Simulation summary

Calculations on the (010) face of Ru5Pt2 [Immm] (thickness t = 9.5 Å) with vdW-DF3-opt2 yield a calculated E_gap of 0.00 eV.

Calculations on Cl substituting for Se (site 4 of 5) in CdHg3ZnSe5 [Imm2] (1 in 15) with HSE06 hybrid DFT yield a calculated largest spacing between adjacent energy levels near the Fermi level of 0.458 eV and a calculated gap between the highest occupied and lowest unoccupied levels of 0.000 eV.

With GGA-PBEsol, we obtain for the (010) face of Sc4BBrCl4 [C2/m] (thickness t = 5.3 Å) a workfunction of 2.82 eV.

With GGA-PBEsol, we obtain for a neutral Zr vacancy defect (v_Zr) in ZrTaCo4 [F-43m] (cell size N_atoms = 24) a density of states N(E) averaged over approximately E_F ± 0.4 eV of 1.383 states/eV per atom, a spin polarisation of the electronic states near the Fermi level of -6.77 %, a total spin moment m_s of the cell of 2.126 μ_B and a max. atomic spin moment m_s of 0.430 μ_B.

With BEEF-vdW, we obtain for the (10-10) face of Sr6ZnBi2 [P-62m] (thickness t = 7.6 Å) (remark: doubtful) a density of states N(E) averaged over approximately E_F ± 0.2 eV of 0.540 states/eV per atom.

With PBEsol+D3, we obtain for NaAgTeI6 [R3] a B_0 of 21 GPa.

With HISS, we obtain for the (100) face of Na2MgSnSe4 [I-4] (thickness t = 6.9 Å) an ionisation energy of 6.67 eV.

With r2SCAN+D3(BJ), we obtain for the (010) face of Zr5In [Cmmm] (thickness t = 13.6 Å) a workfunction of 3.84 eV.

With MGGAC, we obtain for the (10-10) face of Y2ZrZn3 [P-3m1] (thickness t = 12.6 Å) a density of states N(E) averaged over approximately E_F ± 0.2 eV of 0.871 states/eV per atom.

With GGA-PBEsol, we obtain for a substitutional Mn impurity at the Rh site (Mn_Rh) in IrRh2Pt [P4/mmm] (site fraction 1/16) (remark: doubtful) a total spin moment m_s of the cell of 1.854 μ_B.

Calculations on In substituting for Hg (site 3 of 3) in Cd2Hg3Zn2Te7 [P1] (1 in 6) with r2SCAN meta-GGA yield a calculated largest spacing between adjacent energy levels near the Fermi level of 0.420 eV and a calculated gap between the highest occupied and lowest unoccupied levels of 0.000 eV.

Calculations on the (001) face of Sn3GeO8 [Immm] (thickness t = 10.0 Å) with HSE06 hybrid DFT yield a calculated E_gap of 2.43 eV.

Calculations on the (11-20) face of CsRbY2Se4 [P-6m2] (thickness t = 4.2 Å) with mBEEF (remark: doubtful: it includes the strain energy of another functional's geometry) yield a γ_surf of 0.32 J m⁻².

Calculations on the (10-10) face of Mg6Ir2Ag [P-3m1] (thickness t = 7.9 Å) with r2SCAN+rVV10 yield a calculated E_gap of 0.00 eV.

Calculations on the (001) surface of ZnMoO4 [P2/c] (9.7 Å film) with TASK yield an ionisation energy of 8.12 eV.

Calculations on a neutral Al-on-As antisite (Al_As) (site 1 of 8) in GaAl3As4 [Cm] (cell size N_atoms = 32) with DSH yield a calculated gap between the highest occupied and lowest unoccupied levels of 0.000 eV.

Calculations on a substitutional Se impurity at the As site (Se_As) in InGaPAs [P222_1] (site fraction 1/8) with HSE06 hybrid DFT yield a calculated largest spacing between adjacent energy levels near the Fermi level of 1.011 eV and a calculated gap between the highest occupied and lowest unoccupied levels of 0.000 eV.

Calculations on PdNi2Zn3 [P4/mmm] with SevenNet-l3i5 (machine-learned potential) yield a polycrystalline shear modulus in the Voigt-Reuss-Hill approximation of 38.09 GPa, an E_Hill of 105.8 GPa, an elastic stiffness coefficient c11 of 191.6 GPa, an elastic stiffness coefficient c12 of 136.5 GPa, an elastic stiffness coefficient c13 of 151.4 GPa and an elastic stiffness coefficient c33 of 165.4 GPa.

Calculations on the (11-20) face of MnHgSe2 [R-3m] (thickness t = 10.0 Å) with PET-OMat-S (machine-learned potential) yield a γ_surf of 0.38 J m⁻².

With r2SCAN+SOC, we obtain for a neutral B vacancy defect (v_B) in Ca3Pt6PdB2 [C2/m] (cell size N_atoms = 36) a density of states N(E) averaged over approximately E_F ± 0.4 eV of 0.350 states/eV per atom.

Calculations on the (100) face of Ni7GaAs2 [I4/mmm] (thickness t = 5.4 Å) with r2SCAN meta-GGA yield a mean NN distance of 2.326 Å and a minimum distance between any two atoms of 2.258 Å.

Calculations on Ru5Co7 [P3m1] with MACE-MPA-0 (machine-learned potential) yield a polycrystalline shear modulus in the Voigt-Reuss-Hill approximation of 123.5 GPa, an E_Hill of 314.8 GPa, an elastic stiffness coefficient c11 of 427.7 GPa, an elastic stiffness coefficient c12 of 156.1 GPa, an elastic stiffness coefficient c13 of 124.2 GPa and an elastic stiffness coefficient c33 of 426.0 GPa.

With r2SCAN+SOC, we obtain for TiTa [P4/mmm] a density of states N(E) averaged over approximately E_F ± 0.4 eV of 1.599 states/eV per atom.

Calculations on Ni3Cu2Al [P-3m1] with HSE06 hybrid DFT (remark: doubtful: it includes the strain energy of another functional's geometry) yield a heat of formation of -0.20 eV per atom.